Within r²SCAN+rVV10, the (210) monoclinic zinc oxysulphate surface in C2/c, monoclinic is found to have an E$_{surf}$ of 0.74 J/m2.
Within r²SCAN+rVV10, trigonal Zr$_8$O$_2$N in P-3m1, trigonal is found to have a mass density of 6.36 g/cm^3, a decomposition energy ΔE$_d$ (compound minus competing phases) of 104 meV/atom, a cohesive energy E$_c$ of 6.72 eV/atom and an electronic density of states at the Fermi level N(E$_F$) of 0.81 per eV per atom.
Within r²SCANh, Ba16BiP7O24N8 in Cm is found to have a magnetic moment of 0.00 μB per atom.
tetragonal Sr$_{16}$MnCr$_7$Sb$_8$O$_{48}$ in I4/m, tetragonal was studied in r²SCAN+U, where its mass density equals 6.03 g/cm^3 and its decomposition energy ΔE$_d$ (compound minus competing phases) equals 2 meV/atom.